Computed values

Calculations on a free-standing Hf₀.₅Zr₀.₅O₂ slab (parent phase: polar orthorhombic Pca21, orientation: (100), cation layers: 6) (spontaneous polarization along c, Hf/Zr/Hf/Zr plane sequence, top and bottom surfaces each with 2 H₂O added per 26 Å²) with r2SCAN+rVV10 (remark: not checked against measurements; sensitive to the arrangement of H) yield a vacuum level difference between the polar faces (positive minus negative) of -0.36 eV.